According to r2SCAN+rVV10, tetragonal (P42/nmc) ZrO2 with Ba on 3.12% of the cation sites and Mo on 3.12% of the cation sites (stress-free, one quasi-random Zr30BaMoO64 cell) has a mean Ba charge state from Bader partitioning, positive for electron loss of 1.53 e, a mean Zr charge state from Bader partitioning, positive for electron loss of 2.69 e, a mean Mo charge state from Bader partitioning, positive for electron loss of 2.80 e and a mean O charge state from Bader partitioning, positive for electron loss of -1.33 e.